{"formula": "TlAgSbBr5", "sg": "C2/c", "xc": "r²SCAN+rVV10", "mean Bader basin volume (Tl) [Å³]": 32.2, "mean Bader basin volume (Ag) [Å³]": 23.6, "mean Bader basin volume (Sb) [Å³]": 20.7, "mean Bader basin volume (Br) [Å³]": 36.5}
{"formula": "Rb2CuAlP2", "sg": "Ibam", "xc": "r²SCAN+rVV10", "mean Bader basin volume (Rb) [Å³]": 27.1, "mean Bader basin volume (Cu) [Å³]": 14.4, "mean Bader basin volume (Al) [Å³]": 6.1, "mean Bader basin volume (P) [Å³]": 31.8}